Cu2MnSiS4 [Pmn21], (120) surface, ending in CuS over MnS and S / r2SCAN / scalar surface stress ½ Tr f (positive if tensile) -0.1 N/m
W2N [P63/mmc, No. 194], (0001) facet, terminated by a half layer of N, with W beneath / r2SCAN / scalar surface stress ½ Tr f (positive if tensile) 0.8 N/m
Pd2Ag [I4/mmm, No. 139], (101) facet, terminated by a half layer of Ag, with Pd beneath / r2SCAN / scalar surface stress ½ Tr f (positive if tensile) 1.3 N/m
CuTiSn2S5 [Cmc21], (010) surface, ending in S over S and Cu / r²SCAN+rVV10 / scalar surface stress ½ Tr f (positive if tensile) -0.8 N/m
Sr4SeS3 [C2/m], (101) surface, ending in Sr4SeS3 over Sr4SeS3 / r²SCAN+rVV10 / scalar surface stress ½ Tr f (positive if tensile) 0.9 N/m
K3ZnH5 [I4/mcm], (100) surface, ending in K over 2 H / r2SCAN / scalar surface stress ½ Tr f (positive if tensile) 0.1 N/m
Tb2CoGa8 [P4/mmm], (113) surface, ending in 2 Ga over TbGa / r2SCAN / scalar surface stress ½ Tr f (positive if tensile) 1.4 N/m
La2Fe2I [P63/mmc], (10-14) surface, ending in Fe2I over 2 La / r²SCAN+rVV10 / scalar surface stress ½ Tr f (positive if tensile) 0.6 N/m
Y5AgTe4 [I4/m, No. 87], (001) facet, Y5AgTe4-terminated, with Y5AgTe4 beneath / r²SCAN+rVV10 / scalar surface stress ½ Tr f (positive if tensile) 1.2 N/m
CsAuTe [Pmma, No. 51], (011) facet, Te-terminated, with Cs beneath / r²SCAN+rVV10 / scalar surface stress ½ Tr f (positive if tensile) 0.1 N/m
Zr2Ni2In [P4/mbm], (201) surface, ending in Ni over Zr / r2SCAN / scalar surface stress ½ Tr f (positive if tensile) 1.6 N/m
SrMg5Ga2 [Immm, No. 71], (100) facet, SrMg5Ga2-terminated, with SrMg5Ga2 beneath / r2SCAN / scalar surface stress ½ Tr f (positive if tensile) -0.3 N/m
TlCu2S2 [I4/mmm, No. 139], (101) facet, S-terminated, with Cu beneath / r2SCAN / scalar surface stress ½ Tr f (positive if tensile) 0.0 N/m
Pr3Tl5 [Cmcm, No. 63], (110) facet, Tl-terminated, with Pr beneath / r2SCAN / scalar surface stress ½ Tr f (positive if tensile) 0.8 N/m
EuBN2 [R-3c], (11-20) surface, ending in N over 2 Eu / r2SCAN / scalar surface stress ½ Tr f (positive if tensile) 2.8 N/m
double perovskite La2NiRuO6, (111) facet, terminated by 4 O, with O beneath / r2SCAN / scalar surface stress ½ Tr f (positive if tensile) 1.2 N/m